Calculated properties

## Be-doped layered hexagonal ZnO (25% of cation sites, layers held flat), +2% biaxial strain relative to the wurtzite phase's (0001) plane, one Zn₃₆Be₁₂O₄₈ SQS cell
HSE06 on r²SCAN+rVV10 geometries results
remark: this method missed its lab check
calculated energy gap (counting any defect levels): 3.5 eV

## (001) BaTiO₃/BaSnO₃ perovskite SL, 3/1 layers, free-standing relaxed cell, Amm2 space group
HSE06 on r²SCAN+rVV10 geometries results
remark: not checked against measurements
calculated energy gap: 3.8 eV

## Be and Sn co-doped wurtzite GaN (25% and 25% of cation sites, respectively), unstressed, one Ga₂₄Be₁₂Sn₁₂N₄₈ SQS, uniform polarity inversion across the flat-layer hexagonal state
HSE06 on r²SCAN+rVV10 geometries results
calculated energy gap (at the transition state): 1.3 eV

## polar orthorhombic (Pca21) Hf₀.₇₅Zr₀.₂₅O₂ with Ge on 3.12% of the cation sites, zero external stress, random alloy modelled by one Hf₂₃Zr₈GeO₆₄ SQS
LDA results
remark: not checked against measurements
calculated energy gap (counting any defect levels): 3.8 eV

## wurtzite GaN with Gd on 33.3% of the cation sites, (0001) film at 0% biaxial strain, one quasi-random Ga32Gd16N48 cell, lowest unconstrained path found for polarization reversal in 48 formula units
HSE06 on r²SCAN+rVV10 geometries results
remark: 4f levels left out
calculated energy gap (at the transition state): 2.5 eV

## TiO₂ in the rutile structure with Ti partially replaced by In and V (1 and 1, respectively, in 16 formula units), energetically most favorable arrangement found, stress-free monoclinic cell (Cm)
DD-PBE0 on r²SCAN+rVV10 geometries results
remark: not checked against measurements
calculated energy gap: 2.8 eV

## bilayer of GaSe-type Ga2SSe (Se-Ga-Ga-S from the bottom) on SnS2 in AbC BccB stacking, stacking order: bottom → top, anions: uppercase, in-plane lattices: strained to match
optB86b-vdW results
remark: not checked against measurements
calculated energy gap: 0.6 eV

## Al-doped ferroelectric orthorhombic ZrO₂ (Pca2_1) with 12.5% of the cations substituted, the dopants clustered on neighboring sites and charge-compensating vacancies on 3.12% of the O sites, stress: 0, cell: Zr₂₈Al₄O₆₂, polarization reversal path: lowest found without constraints, formula units switched: 32
HSE06 on r²SCAN+rVV10 geometries results
calculated energy gap (at the transition state): 4.9 eV

## orthorhombic antipolar HfO₂ (space group No. 61, Pbca) containing yttrium on 6.25% and niobium on 6.25% of its cation sites, εxx = εyy = -2% referred to the polar phase's (001) plane, this phase's own lowest-energy orientation, one SQS realization, Hf₂₈Y₂Nb₂O₆₄
r²SCAN+rVV10 results
remark: not checked against measurements
calculated energy gap (counting any defect levels): 3.6 eV

## orthorhombic antipolar ZrO₂ (space group No. 61, Pbca) containing lanthanum on 12.5% of its cation sites and charge-balancing oxygen vacancies on 3.12% of its O sites, εxx = εyy = +2% referred to the polar phase's (111) plane, this phase's own lowest-energy orientation, one SQS realization, Zr₂₈La₄O₆₂
HSE06 on r²SCAN+rVV10 geometries results
remark: not checked against measurements
calculated energy gap (counting any defect levels): 5.1 eV

## aluminum-substituted ZrO₂ in the ferroelectric o-phase (Pca21) with a cation doping level of 6.25%, a compensating vacancy concentration of 1.56% of O sites and sequential dopant filling of adjacent (001) cation layers, variable-cell relaxation to zero stress, Zr₃₀Al₂O₆₃ supercell
HSE06 results
remark: not checked against measurements
calculated energy gap (counting any defect levels): 5.5 eV

## BaTiO₃-based perovskite alloy with 4 Y on the Ba sublattice and 4 Al on the Ti sublattice per 8 formula units, P1, one SQS, σij = 0
HSE06 on r²SCAN+rVV10 geometries results
remark: not checked against measurements
calculated energy gap: 4.0 eV